First-principles data

Compound  Space group  System  Method  r2SCAN Boltzmann-transport lattice thermal conductivity κ$_{lat}$ at room temperature, averaged over x, y and z, with the mass of one element artificially changed [W/m·K]  Largest eigenvalue of κ$_{lat}$ (r2SCAN, phonon BTE, T = 300 K, one element's mass altered) [W/m·K]  Lattice thermal conductivity along the least conductive direction at room temperature (BTE, r2SCAN, one element's atomic mass modified) [W/m·K]  Lattice thermal conductivity anisotropy κ$_{max}$/κ$_{min}$ at room temperature with one element's mass changed (BTE, r2SCAN)  κ$_{lat}$ (avg., isotopically pure, 300 K, r2SCAN-BTE, mass of one element modified) [W/m·K]  Average phonon linewidth-to-frequency ratio at room temperature from the r2SCAN Boltzmann transport equation with the mass of one element modified [%]
HgGaAlSe$_{4}$  #82  temperature: 300, mass of: Hg, mass: 112.4  Boltzmann equation in r²SCAN+rVV10, with Hg's mass set to 112.4  2.81  2.85  2.73  1.04  2.84  1.60
chalcopyrite CuAlS2  I-42d  temperature: 300, mass of: Al, mass: 69.7  Boltzmann equation in r²SCAN, with Al's mass set to 69.7  9.77  10.21  9.54  1.07  9.81  3.17